With r2SCAN meta-GGA, we obtain for Hf1 Te3 (No. 12) a share of sunlight that a flat surface absorbs of 58 %, a plasmonic quality −ε1/ε2 at 633 nm of 0.00, a reflectance at 633 nm of 40 % and a transmittance of daylight through a film 10 nm thick of 52 %.
Calculations on Bi2 O4 Pb1 (No. 139) with r²SCAN+rVV10 yield an energy of formation of -1.14 eV/atom.
With DD-r²SCANH, we obtain for h-BN (P63/mmc) a computed band gap of 6.69 eV. In the lab, BN (P63/mmc) shows a band gap of 5.95 eV (hexagonal, single crystal, direct).
Calculations on Ni3In2Pb (P6/mmm) with r2SCAN meta-GGA yield a volume of 17.5 Å³/atom.
With PBEsol with independent particles and PBEsol's gap, at long wavelengths, we obtain for In2 S1 Se2 (No. 9) (gap: own, wavelength: 589, thickness: 500) a long-wave refractive index by independent particles of 2.93 and a long-wave birefringence by independent particles of 0.016.
Calculations on Al1 Na1 Te2 (No. 122) with r2SCAN meta-GGA yield an energy of formation of -0.84 eV/atom.
Calculations on LaRuGe (P4/nmm) with GGA-PBEsol yield a phonon-limited resistivity at 300 K along the best direction of 43.24 μΩ cm, a ratio of the highest to the lowest resistivity by direction of 1.45, a phonon-limited resistivity at 77 K by Ziman's formula of 10.42 μΩ cm, a rise of the phonon-limited resistivity with temperature at 300 K of 0.35 % per K, a Drude lifetime of the electrons at 300 K of 8.1 fs and a plasma energy in PBEsol of 3.33 eV.
With r²SCAN+rVV10, we obtain for CsVF6 (R-3m) a net moment of 0.00 μB/atom.
With r2SCAN meta-GGA, we obtain for GdCo12B6 (R-3m) a largest atomic moment of 7.14 μB, a magnetisation of 0.16 T, a size of the spin polarisation at Fermi level of 29 % and a lead of parallel spins over the best other order of -10 meV per magnetic atom. In the lab, it shows an ordered moment of 6.9 μB (for Gd, 4 K, neutron diffraction) and a saturation moment per atom of 0.111 μB (SrNi12B6 type, 4.2 K).
With a calculation of effective masses (r²SCAN on HSE06's structure, without spin-orbit coupling), we obtain for Ca2ScAsS2 (I4/mmm) a mean hole mass of 0.16 mₑ, a density-of-states mass of the electrons of 0.32 mₑ, an electron mass in the lightest direction of 0.09 mₑ, an electron mass in the heaviest direction of 6.73 mₑ, an electrons' distance to the next band at their edge of 1.39 eV and a density-of-states mass of the holes of 0.44 mₑ.
With r²SCAN+rVV10, we obtain for Cl6 F2 Nb1 W1 (No. 44) a largest atomic moment of 0.39 μB, a magnetisation of 0.00 T and a lead of parallel spins over the best other order of -7 meV per magnetic atom.
With r²SCAN+rVV10, we obtain for Cl1 Te1 Y1 (No. 12) a volume of 32.6 Å³/atom.
Calculations on ZrCuSnSb (P4/nmm) with GGA-PBE yield an energy of formation of -0.34 eV/atom.
Calculations on CH$_3$O$_2$N (No. 2) with r²SCAN+D4 yield an energy of formation of -0.86 eV/atom.
With r²SCAN+rVV10, we obtain for N1 P1 V3 (No. 63) a volume of 10.9 Å³/atom.
With r2SCAN meta-GGA, we obtain for MgRh6Ir (Fm-3m) a mean ε2 of the transitions between bands from 800 to 2500 nm of 77.0, a mean absorption of a small sphere in water from 700 to 1350 nm of 1.6 μm² per μm³ and a mean absorption of a small sphere in water from 400 to 700 nm of 8.9 μm² per μm³.
With PBEsol, from the optical spectrum, we obtain for Cu2 Ga1 Sr1 (No. 166) (wavelength: 555, thickness: 10) a plasma energy of the free electrons of 5.83 eV.
Calculations on CsCl-type LuPd with GGA-PBE yield a computed band gap of 0.00 eV.
With r²SCAN+rVV10, we obtain for LiInBr4 (I-4) a lowest optical vibration at Γ of 46 cm⁻¹, a highest vibration at Γ, with the longitudinal shift of 347 cm⁻¹ and a mean frequency of the polar vibrations of 85 cm⁻¹.
With r2SCAN meta-GGA, we obtain for Ga (Imma) an energy of formation of 0.12 eV/atom.
Calculations on ordered K$_{0.5}$Li$_{0.5}$BeF$_3$ (No. 1) with HSE06 hybrid DFT yield a computed least direct gap of 10.01 eV.
Calculations on orthorhombic CaHfO$_3$ with r²SCAN, of the electrons alone, at long wavelengths yield a refractive index of 2.022 and a birefringence of 0.017.
Calculations on (PCl4)(TeCl5) (P4/n) with r²SCAN+D4 with independent particles and HSE06's gap yield a spread of the onset of absorption between polarisations of 0.57 eV.
Calculations on Li6Zr2Pt4Cd3 (I4/mmm) with GGA-PBEsol yield an energy of formation of -0.56 eV/atom.
Calculations on Ca2ThS3 (P4/nmm) with r²SCAN, from the optical spectrum yield a plasma energy of the free electrons of 3.21 eV.
With r2SCAN meta-GGA, we obtain for O4 Ta1 Tl3 (No. 176) a density of 7.21 g/cm³ and a cohesive energy of 5.00 eV/atom.
With mBJ, we obtain for As1 Cu1 F2 Sr2 (No. 194) a computed excess of the least direct gap over the band gap in mBJ of 0.30 eV.
Calculations on Hf3 In2 Rh1 Zr3 (No. 189) with linear response in r²SCAN yield an electron-phonon coupling λ of 0.92.
Calculations on NaCuH3 (Pm-3m) with GGA-PBE yield a net moment of 0.00 μB/atom.
With r2SCAN meta-GGA, we obtain for ordered CaSn$_{0.5}$Ge$_{0.5}$Te$_2$ (No. 36) a volume of 32.1 Å³/atom.
Calculations on Ca2 Mg2 N4 Zr1 (No. 166) with GGA-PBEsol yield a volume of 12.9 Å³/atom.
Calculations on Rb2AgAuBr6 (C2/m) with HSE06 hybrid DFT yield a computed least direct gap of 0.92 eV.